Q: What does r2SCAN+rVV10 give for InGa2As3 (space group Cc) (at 600 K)?
A: The third- to second-order force ratio F3/F2 in percent at classical thermal displacements is 24, the four-phonon percentage of the total scattering rate of heat-carrying phonons is 17 and the percentage of κ_lat carried by phonon coherences is 3.

Q: What does r2SCAN give for monoclinic BeSnAsP (space group Cc) (T/K = 600)?
A: The third- to second-order force ratio F3/F2 in percent at classical thermal displacements is 23, the four-phonon percentage of the total scattering rate of heat-carrying phonons is 12 and the percentage of κ_lat carried by phonon coherences is 1.

Task: estimate the r2SCAN result for tetragonal SrMgGe (space group P4/nmm) (T/K = 600).
Answer: third- to second-order force ratio F3/F2 in percent at classical thermal displacements 24, four-phonon percentage of the total scattering rate of heat-carrying phonons 16 and percentage of κ_lat carried by phonon coherences 5

Task: estimate the r2SCAN result for orthorhombic CaRu2O6 (space group Pnma) (T/K = 600).
Answer: third- to second-order force ratio F3/F2 in percent at classical thermal displacements 22, four-phonon percentage of the total scattering rate of heat-carrying phonons 7 and percentage of κ_lat carried by phonon coherences 19

Task: estimate the r2SCAN result for stannite-type CuZn2GaSe4 (T/K = 300).
Answer: third- to second-order force ratio F3/F2 in percent at classical thermal displacements 21, four-phonon percentage of the total scattering rate of heat-carrying phonons 13 and percentage of κ_lat carried by phonon coherences 2

Task: estimate the r2SCAN+U result for LaCrO3 (space group R-3c) (at 300 K).
Answer: third- to second-order force ratio F3/F2 in percent at classical thermal displacements 14, four-phonon percentage of the total scattering rate of heat-carrying phonons 17 and percentage of κ_lat carried by phonon coherences 10

Q: What does r2SCAN give for orthorhombic YPS (space group Pnma) (T/K = 300)?
A: The third- to second-order force ratio F3/F2 in percent at classical thermal displacements is 17, the four-phonon percentage of the total scattering rate of heat-carrying phonons is 5 and the percentage of κ_lat carried by phonon coherences is 3.

Q: What does r2SCAN give for orthorhombic YScO3 (space group Ibca) (T/K = 300)?
A: The third- to second-order force ratio F3/F2 in percent at classical thermal displacements is 14, the four-phonon percentage of the total scattering rate of heat-carrying phonons is 2 and the percentage of κ_lat carried by phonon coherences is 10.

Task: estimate the r2SCAN result for cubic BiRhS (space group P2_13) (T/K = 600).
Answer: third- to second-order force ratio F3/F2 in percent at classical thermal displacements 20, four-phonon percentage of the total scattering rate of heat-carrying phonons 9 and percentage of κ_lat carried by phonon coherences 1

Q: What does r2SCAN give for orthorhombic MgTi2O5 (space group Cmc2_1) (T/K = 300)?
A: The third- to second-order force ratio F3/F2 in percent at classical thermal displacements is 14, the four-phonon percentage of the total scattering rate of heat-carrying phonons is 10 and the percentage of κ_lat carried by phonon coherences is 12.

Task: estimate the r2SCAN result for monoclinic ZnTeO4 (space group C2/c) (T/K = 300).
Answer: third- to second-order force ratio F3/F2 in percent at classical thermal displacements 13, four-phonon percentage of the total scattering rate of heat-carrying phonons 18 and percentage of κ_lat carried by phonon coherences 5

Q: What does r2SCAN give for wurtzite GaN (T/K = 600)?
A: The third- to second-order force ratio F3/F2 in percent at classical thermal displacements is 20, the four-phonon percentage of the total scattering rate of heat-carrying phonons is 17 and the percentage of κ_lat carried by phonon coherences is 0.00.